Computed values

- GeSb₂Te₄, isolated sheet: MS2 calculated band-gap energy 0.47 eV